Simulation summary

Crystal & Symmetry & System & Method & Remark & Specific surface energy [J/m2] \\
\hline
tetragonal SrPt2Zn4 & P42/mnm & (211) slab & r2SCAN meta-GGA & - & 1.04 \\
hexagonal Zr6NiGa2 & P-62m & (10-10) slab & r2SCAN meta-GGA & - & 1.88 \\
tetragonal ordered CaZr0.125Ti0.875O3 & I4/m & (211) slab & r2SCAN meta-GGA & - & 1.20 \\
monoclinic Ti3Nb2Mo & P21/m & (101) slab & r2SCAN meta-GGA & - & 2.16 \\
monoclinic K3BN2 & P21/c & (001) slab & r2SCAN meta-GGA & - & 0.41 \\
cubic Er2MgTe4 & Fd-3m & (100) slab & r2SCAN+rVV10 & may be polar & 0.65 \\
Cu7Ge3 & C2/m & (100) surface & r2SCAN meta-GGA & - & 0.94 \\
monoclinic Cu2Nb8O21 & C2/m & (010) slab & r2SCAN meta-GGA & - & 0.78 \\
hexagonal LaNi2Al3 & P6/mmm & (11-20) slab, spin polarization neglected & r2SCAN meta-GGA & - & 1.51 \\
rhombohedral BaGa2I6 & R3 & (0001) slab & r2SCAN+rVV10 & - & 0.09 \\
orthorhombic Ag3Sn & - & (010) slab & DFT (PBEsol) & - & 0.91 \\
monoclinic La4Mg3O9 & Cc & (10-2) slab & r2SCAN meta-GGA & perhaps lowered by a distortion & 0.95 \\